First-principles data

the Y-Ni-Al compound YNiAl4 in Cmcm (r2SCAN structure, axes a < c < b) was studied in LAK + Boltzmann transport with a constant mean free path (remark: the same calculation in r2SCAN missed its lab check; so anisotropic that a polycrystal's value can lie far from the mean), where its apparent carrier density from the size of the mean Hall coefficient at 295 K equals 4.14 ×10²² cm⁻³ and its Hall mobility at 295 K per nm of mean free path equals 0.910 cm²/(V s).
An O–H defect pair (O_i–H_i) in zinc-blende Si0.5Ge0.5 (an ordered alloy, charge 0, spin 1/2, about Cs symmetry, nucleus: Si with 1 H at 1.52 Å, 1 O at 1.63 Å and 2 Ge at 2.35 Å, 3.13 Å from the atom with the most spin) was studied in PBEsol on HSE06 geometries (remark: this charge is never the stable one; rough, as it's sensitive to the k-mesh; the isotropic part lacks core polarization), where its isotropic ²⁹Si hyperfine coupling a equals -22.7 MHz and its axial ²⁹Si hyperfine coupling b (A∥ = a + 2b) equals -1.81 MHz.
Within ωB97X-D3(BJ), gaseous GeMe2I⁺ (singlet, cation of: iododimethylgermanium) is found to have a Hirshfeld charge on the Ge atom of 0.61 e, a Hirshfeld charge on each methyl ligand of 0.11 e and a Hirshfeld charge on the I atom of 0.17 e.
A vacancy–C defect pair (V_Si–C_Si) in diamond cubic Si (in the lowest form on its migration path) was studied in DD-r²SCAN (remark: a rival form or path lies close; the same calculation in r2SCAN missed its lab check), where its relaxation volume (charge -1, Fermi level at the valence band top) equals -31.5 Å³ and its relaxation volume (charge -1, Fermi level at the conduction band bottom) equals -28.8 Å³.
the O-site F dopant in amorphous InGaZnO (In/Ga/Zn = 4/1/1) (at an O site originally bonded to Zn at 1.96 Å, In at 2.09 Å, In at 2.14 Å, In at 2.20 Å) was studied in DFT-r2SCAN (remark: a learned potential made the glass; not checked against measurements; one site in one model; in a larger cell the conduction band may take its electrons), where its transition level below conduction band (+1/-1) equals -1.54 eV.
Within PBEsol ΔSCF on r²SCAN+rVV10 geometries, a surface Ru atom (bonded to 9 Ru, and to W of the adsorbate; level with the adsorbate-free surface's top heavy atom) beside reacted W(NtBu)2(NMe2)2 (split into C10H24N3W (on Ru) and C2H6N (on Ru)) on adsorbate-free Ru(0001) (coverage 0.63 per nm²) (remark: its lab check passed, but had no case like this; other products may be lower) is found to have a core-level Ru 3d5/2 binding energy (from the Fermi level, calibrated to one measured line) of 279.67 eV and a core-level Ru 3d5/2 binding-energy shift (relative to the substrate's own line) of -0.32 eV.
gaseous HfFCl (name: chlorofluorohafnium) was studied in binary-encounter-Bethe (BEB) theory on Hartree-Fock orbitals with an ωB97M-V threshold (remark: not checked against measurements; Hartree-Fock's electronic state may differ from DFT's), where its electron-impact ionization rate coefficient (Maxwellian electrons, kT = 2 eV) equals 5.9e-16 m³/s, its electron-impact ionization rate coefficient (Maxwellian electrons, kT = 3 eV) equals 3.3e-15 m³/s, its electron-impact ionization rate coefficient (Maxwellian electrons, kT = 5 eV) equals 1.6e-14 m³/s and its electron-impact ionization rate coefficient (Maxwellian electrons, kT = 10 eV) equals 7e-14 m³/s.
Within ωB97M(2)//PBE0-D3(BJ), the gas-phase reaction Al(N(CH3)2)3 → Al(CH3NCH2)(N(CH3)2)2 + H (remark: not checked against measurements) is found to have a reaction enthalpy at 298 K of 378.9 kJ/mol.
Within a collision-limit estimate on r²SCAN-D4//PBE0-D3(BJ) with Lindemann falloff, the gas-phase reaction W((CH3)3CN)2(N(CH3)2)2 → W((CH3)3CN)(N(CH3)2)2 + (CH3)3CN (remark: not checked against measurements; a species has a lower, rearranged form; the products need a change of spin) is found to have a log10 of an upper bound on the rate constant in s⁻¹ (300 °C, in 100 Pa of N2) of -26.7.
Within HSEsol, a substitutional Pb impurity at the Zr site in monoclinic ZrO2 in P2_1/c (in its lowest form at each charge) (remark: not checked against measurements) is found to have a relaxation volume (charge +1, Fermi level at the valence band top) of 4.0 Å³ and a relaxation volume (charge +1, Fermi level at the conduction band bottom) of 5.1 Å³.
Within ωB97X-D3(BJ), gaseous RhCp(C2H4)⁺ (doublet, cation of: (cyclopentadienyl)(ethylene)rhodium) is found to have a shortest Rh-C distance (center to ligand) of 2.133 Å, a longest Rh-C distance (center to ligand) of 2.237 Å and a C2H4-Rh-Cp angle of 135 degrees.
Zn on Mo's site in free-standing monolayer 2H-MoSe2 was studied in DFT-HSE06 (remark: the spin is unsure; may be a broken-symmetry spin state; such sites, shapes and spins missed their lab check), where its net spin moment (charge -2) equals 2 μB.
A Zr–C defect pair (Zr_Si–C_Si) in α-quartz SiO2 (charge 0, C1 symmetry, atom: the defect's C, with 4 O as neighbours) was studied in DFT-r2SCAN (remark: the structure may be metastable in r2SCAN), where its single-atom (Einstein) wavenumber (stiffest axis, with all other atoms held) equals 996 cm-1, its single-atom (Einstein) wavenumber (middle axis, with all other atoms held) equals 959 cm-1 and its single-atom (Einstein) wavenumber (softest axis, with all other atoms held) equals 914 cm-1.
An In atom (bonded to 6 O at 2.06 to 2.61 Å) in amorphous phase of In-Ga-Zn-O with 2:2:1 cation stoichiometry (defect-free, quenched sample 6) was studied in DFT-r2SCAN (remark: such values missed their lab check, which had only other elements; a learned potential made the glass), where its quadrupole coupling C_Q of ¹¹⁵In equals 298 MHz and its field-gradient asymmetry η equals 0.51.
An O atom (bonded to 1 In, 1 Ga and 1 Zn; 2.47 Å from the defect) at interstitial H (charge +1; as a hydroxyl; nearest metals Ga at 2.3 Å, Zn at 2.6 Å, In at 2.6 Å, Zn at 3.1 Å and Zn at 3.4 Å) in low-density a-InGaZnO4 model with ρ = 5.24 g·cm⁻³ was studied in LAK on r²SCAN geometries (remark: such values missed their lab check; a learned potential made the glass), where its quadrupole coupling C_Q of ¹⁷O equals 4.42 MHz.
the reaction Si(CH3)(OC(CF3)(CHC(CF3)(O)))* → hfac* + SiCH3* on Cu(111) (hfac: hexafluoroacetylacetonate) was studied in r²SCAN+rVV10//rev-vdW-DF2 (remark: not checked against measurements), where its reaction energy (each species adsorbed separately) equals 0.62 eV.
the reaction CH2CH* → CH2* + CH* on Si-terminated NbSi2(10-12) was studied in rev-vdW-DF2 (remark: the barrier may be far too high, as the path may not begin at the reactant's lowest pose), where its C-C distance in the transition state (breaking bond) equals 2.01 Å, its magnitude of the transition state's imaginary frequency (rigid slab) equals 341 cm-1, its net Bader charge on the adsorbate in the transition state equals -1.87 e and its zero-point correction to the forward barrier equals -0.08 eV.
the reaction Rh(acac)(CO)2* → Rh(CH3C(O)CHC(CH2)O)(CO)2* + H* on Rh(111) precovered with 5.7 NH per nm² (1.57 nm² cell, acac: acetylacetonate) was studied in harmonic transition-state theory on RPBE//rev-vdW-DF2 (remark: the barrier may be too high, as the path starts above the reactants' lowest state; may be too fast, as any rise to the separated fragments isn't counted), where its log10 of the forward rate constant in s⁻¹ (200 °C) equals -4.3, its log10 of the forward rate constant in s⁻¹ (300 °C) equals -1.6, its log10 of the forward rate constant in s⁻¹ (400 °C) equals 0.4 and its log10 of the reaction probability per collision from the gas (300 °C, if the layer doesn't block it) equals -19.3.
Within PBEsol on r²SCAN+rVV10 geometries, an O-site vacancy at the (100)-plane 180° domain wall in Pca2₁ orthorhombic Hf0.5Zr0.5O2 (with the tetragonal pattern kept and the polar layers in register, cations ordered in planes that alternate along c, charge 0, defect at (0.25, 0.25, 0.25) of the non-polar parent's cell, 4-fold O site, one defect per 51 Å² of wall) (remark: not checked against measurements; the fixed cell favours places midway through a step) is found to have a binding energy to the wall (positive if they attract) of 0.002 eV.
the gas-phase dissociative electron attachment e⁻ + TiCl2(NEt2) → TiCl2 + NEt2⁻ was studied in ωB97M-V//ωB97X-D3(BJ) (remark: not checked against measurements), where its thermochemical threshold energy at 0 K equals 2.64 eV.
Se atom adsorbed on the surface of a freestanding 1T-HfSe2 monolayer was studied in dielectric-dependent range-separated hybrid r²SCAN (remark: one charge is never the lowest in HSE06 (negative U); such values missed their lab check), where its transition level above valence band (-1/-2) equals 1.43 eV, its transition level below conduction band (-1/-2) equals 0.62 eV and its transition level relative to the vacuum level (-1/-2) equals -5.06 eV.
Within DFT-r2SCAN, an In atom (bonded to 6 O; 3.72 Å from the defect) at an O vacancy holding two H (charge +2; as one H on metal and a hydroxyl; the missing O was bonded to 3 In and 1 Ga; nearest metals Ga at 1.8 Å, In at 2.3 Å, In at 2.3 Å, In at 2.3 Å and In at 3.5 Å) in amorphous phase of In-Ga-Zn-O with 5:1:3 cation stoichiometry (remark: such values missed their lab check, which had only other elements; a learned potential made the glass) is found to have a quadrupole coupling C_Q of ¹¹⁵In of -202 MHz and a field-gradient asymmetry η of 0.49.
Within rev-vdW-DF2, the reaction Me-amd* → CH3CNCH3* + CH3N* on Al-terminated θ-CuAl2(001) (Me-amd: N,N'-dimethylacetamidinate) is found to have a C-N distance in the transition state (breaking bond) of 2.03 Å, a magnitude of the transition state's imaginary frequency (rigid slab) of 254 cm-1, a net Bader charge on the adsorbate in the transition state of -2.37 e and a zero-point correction to the forward barrier of -0.11 eV.
Within HSE06 on r²SCAN+rVV10 geometries, a 5-layer stack of WS2 in AbA BcB CbC BaB AcA stacking (sites lettered from the bottom, anions in capitals) (remark: not checked against measurements) is found to have a mean electrostatic potential at layer 2's atoms minus layer 1's (from the bottom) of -42.0 mV, a mean electrostatic potential at layer 3's atoms minus layer 2's (from the bottom) of -0.2 mV, a mean electrostatic potential at layer 4's atoms minus layer 3's (from the bottom) of -49.3 mV and a mean electrostatic potential at layer 5's atoms minus layer 4's (from the bottom) of -54.8 mV.